Sc2PS (space group P4/mmm) was studied in DFT-r2SCAN, where its density equals 3.473 g/cm³, its mean distance to the nearest neighbour equals 2.631 Å, its mean distance from S to its 6 nearest neighbours equals 2.634 Å and its mean distance from P to its 6 nearest neighbours equals 2.634 Å.

Ti2Mn2Al3Ga (space group I4mm) was studied in DFT-PBEsol, where its volume equals 14 Å³ per atom.